- monoclinic HfO2 (P2_1/c), indium-titanium pair (In_Hf–Ti_Hf), charge 0, spin 1/2, about C1 symmetry, nucleus: O with 3 Hf at 2.04 to 2.15 Å, 2.67 Å from the atom with the most spin: HSE06 (remark: a lower, rearranged state exists) spin-up minus spin-down p occupation in the atom's PAW sphere 0.043 electrons
- AlN (aluminum nitride), silicon-titanium pair (Si_Al–Ti_Al), charge 0, spin 1, about C1 symmetry, nucleus: N with 3 Al at 1.84 to 1.85 Å and 1 Ti at 2.18 Å, 2.18 Å from the atom with the most spin: HSE06 spin-up minus spin-down p occupation in the atom's PAW sphere -0.001 electrons
- θ-Al2O3, magnesium-hydrogen pair (Mg_Al–H_i), charge -1, spin 1/2, on the Al site with 6 O at a mean 1.93 Å, about C1 symmetry, nucleus: O with 3 Al at 1.76 to 1.82 Å, 2.52 Å from the atom with the most spin: HSE06 (remark: this charge is never the stable one) spin-up minus spin-down p occupation in the atom's PAW sphere 0.030 electrons
- cubic BN, oxygen-vacancy pair (O_N–V_B), charge +1, spin 3/2, about C3v symmetry, nucleus: O with 3 B at 1.55 Å, part of the defect, 2.81 Å from the atom with the most spin: HSE06 (remark: a state with opposed spins is lower; not HSE06's ground state) spin-up minus spin-down p occupation in the atom's PAW sphere 0.048 electrons